Simulation summary

tetragonal Al4GaSb5 (I-4)
functional: LAK
theoretical E_gap: 1.54 eV
experimental value: Al0.8Ga0.2Sb (alloy, F-43m): band gap = 1.49 eV (300 K, cast ingot, p-type 8.6e17 to 2.8e18 cm-3, optical)

tetragonal YLa3O4Br2I2 (I4mm)
functional: DFT-LDA
orientationally averaged effective hole mass (harmonic average): 0.667 m_e
energy of mixing ΔE_mix (reference states: Y2O2BrI and La2O2BrI, both in space group P4mm): 5.121 meV/atom